Computed values

fluorinated (110)-oriented rutile SnO2 with a surface fluorine concentration of 9.3 atoms nm⁻², reaction Sn* + 4 F* + 3 HBr(g) → Sn vacancy + SnFBr3(g) + 3 HF(g) at a top Sn atom (originally bonded to 5 O and 1 F), surface area of 1.29 nm² per cell / HSE06-D3(BJ)//r²SCAN+rVV10 (remark: r2SCAN+rVV10 missed its lab check on which materials etch; sensitive to the slab's thickness) / total reaction energy per atom removed: 3.74 eV